Computed values

At the DFT-r2SCAN level, AlNi3Ti2 (Cmmm, orthorhombic) shows an interband ε2 averaged over 800–2500 nm of 32.